DFT-PBEsol predicts that scandium aluminum indium oxide (ScAlIn2O6) [Cm] (remark: doubtful: the cell and its end members may not have kept one structure) has an E_mix (ref. ScAl3O6 and ScIn3O6, both Cm) of 50.44 meV atom⁻¹.